Calculated properties

| formula | symmetry | case | theory | remark | result |
|---|---|---|---|---|---|
| 4H-silicon carbide | P63mc | O_{i}–S_{C}, 4H polytype, charge +1, spin 1/2, on the quasi-cubic site of C, about C1 symmetry, nucleus: S with 4 Si at 2.17 to 2.30 Å, part of the defect, 5.59 Å from the atom with the most spin | r²SCAN on HSE06 geometries | this charge is never the stable one | ³³S NQCC 6.59 MHz; net unpaired spin inside the atomic Voronoi polyhedron 0.001 electrons |
| diamond cubic silicon | - | S_{Si}–N_{Si}, charge 0, spin 1/2, about C3v symmetry, nucleus: S with 3 Si at 2.31 Å, part of the defect, 2.31 Å from the atom with the most spin | r²SCAN on HSE06 geometries | the cell is far too small for this state; sensitive to the k-mesh | ³³S NQCC 24.7 MHz; net unpaired spin inside the atomic Voronoi polyhedron 0.025 electrons |
| wurtzite aluminum nitride | - | S_{N}–Ge_{Al}, charge -1, spin 1/2, about Cs symmetry, nucleus: S with 3 Al at 2.18 to 2.20 Å and 1 Ge at 2.52 Å, part of the defect, 2.52 Å from the atom with the most spin | HSE06 | the sign means little, as η is near 1 | ³³S NQCC 1.09 MHz; asymmetry parameter η 1 |
| baddeleyite-type hafnium oxide | - | Sc_{Hf}–S_{O}, charge 0, spin 1/2, on the O site with 3 Hf at a mean 2.08 Å, about C1 symmetry, nucleus: S with 2 O at 2.35 to 2.62 Å, 1 Sc at 2.41 Å and 3 Hf at 2.44 to 2.85 Å, part of the defect and with the most spin | DD-PBE0 on HSE06 geometries | this charge is never the stable one | ³³S NQCC -33.1 MHz; net unpaired spin inside the atomic Voronoi polyhedron 0.537 electrons |
| carbon | Fd-3m | S_{C}–S_{C}, charge -1, spin 1/2, about Cs symmetry, nucleus: S with 5 C at 1.79 to 1.92 Å and 1 S at 2.35 Å, part of the defect, 2.35 Å from the atom with the most spin | r²SCAN on HSE06 geometries | - | ³³S NQCC 16.2 MHz; net unpaired spin inside the atomic Voronoi polyhedron 0.014 electrons |